First-principles data

MS-B86bl run on LaYOs₄ (F4̄3m, no. 216), neutral point defect V_Y, 48-atom cell, μi = μi(pure element) (remark: doubtful: it includes the strain energy of another functional's geometry) finished: formation energy = 4.3 eV
DFT (r2SCAN) run on ZrW2 (P63/mmc) finished: density of states within about 0.4 eV of the Fermi level = 0.521 states/eV per atom
hybrid DFT (HSE06) run on Ti₅Zn₂Al (I4/mmm, no. 139) finished: density of states within about 0.4 eV of the Fermi level = 0.688 states/eV per atom
hybrid DFT (HSE06) run on MgHf₂C (R3̄m, no. 166), (112̄0) face, film 6.5 angstroms in thickness (remark: doubtful: it includes the strain energy of another functional's geometry) finished: surface energy = 2.2 J/m²
BEEF-vdW run on MnFe₂PdNi₂ (P4/mmm, no. 123), (110) face, film 5.5 angstroms in thickness finished: computed band gap = 0.0 eV
hybrid DFT (HSE06) run on La₂Ni₃AuAs₄ (P4̄m2, no. 115), neutral point defect V_As (site 3 of 3), 40-atom cell, μi = μi(pure element) (remark: doubtful: it includes the strain energy of another functional's geometry) finished: formation energy = 1.5 eV
DFT (PBEsol) run on CsAsH (C2/m, no. 12), (010) face, film 5.6 angstroms in thickness finished: surface energy = 0.3 J/m²
DFT (r2SCAN) run on Y5PdIn4 (P4/mmm), (110) surface, 7.4 Å film finished: surface energy = 1.0 J/m²
HSE03 run on Zr9Mo3PdRh5 (P-31m), middle pair finished: density of states within about 0.4 eV of the Fermi level = 0.472 states/eV per atom
DFT (r2SCAN) run on V2MnPd8 (C2/m) finished: density of states within about 0.4 eV of the Fermi level = 0.788 states/eV per atom, spin polarisation near the Fermi level = 32.50 %, largest spin moment on one atom = 4.312 μB
DFT (r2SCAN) run on La2Mo2O7 (I41/amd), Se substituting for O (next to 2 Mo), 1 in 28 finished: lattice constant a = 7.539 Å, lattice constant c = 10.85 Å, mean distance from the doped site to its 2 nearest neighbours = 2.443 Å, change in volume per atom = 3.710 %
BEEF-vdW run on Sc3RuCo2Sn3 (P-62m), (10-10) surface, 12.8 Å film (remark: doubtful: it includes the strain energy of another functional's geometry) finished: surface energy = 1.4 J/m²
mTASK run on FeAlGe (P4/nmm, no. 129), (001) face, film 10.9 angstroms in thickness finished: density of states within about 0.2 eV of the Fermi level = 0.517 states/eV per atom
PET-OMAD-S (machine-learned potential) run on LaAg₂Sn₂ (I4/mmm, no. 139), (100) face, film 6.8 angstroms in thickness finished: surface energy = 0.9 J/m²
DFT (r2SCAN) run on GaAl₅Sb₆ (R3, no. 146), point defect Hg_Ga, 1/4 substitution (remark: doubtful) finished: substitution energy = 1.1 eV
DFT (r2SCAN) run on ZrW4Mo5 (P4/mmm) finished: lattice constant a = 3.179 Å, lattice constant c = 16.11 Å, density = 13.32 g/cm³, mean distance to the nearest neighbour = 2.737 Å, shortest distance between two atoms = 2.703 Å